First-principles data

PBE0-D3(BJ)//ωB97X-D3(BJ) run on gaseous Ni(OMe), name: methoxonickel (remark: not checked against measurements; a ground state's spin is unsure) finished: adiabatic electron affinity = 1.13 eV
CCSD(T)//ωB97X-D3(BJ) run on gaseous CF3CH2CF3, name: 1,1,1,3,3,3-hexafluoropropane (remark: not checked against measurements; the ion is at best metastable) finished: adiabatic EA (anion rearranges during geometry optimization) = -0.58 eV, vertical detachment energy of the rearranged negative ion = 3.18 eV
PBE0-D3(BJ)//ωB97X-D3(BJ) run on gaseous PH2(CF3), name: (trifluoromethyl)phosphine (remark: not checked against measurements; the ion is at best metastable) finished: adiabatic electron affinity = -0.56 eV, vertical electron detachment energy of the anion = 1.26 eV
B2GP-PLYP-D3(BJ)//ωB97X-D3(BJ) run on gaseous SiHBr2I, name: dibromoiodosilane (remark: not checked against measurements) finished: adiabatic electron affinity = 1.13 eV, vertical electron detachment energy of the anion = 2.62 eV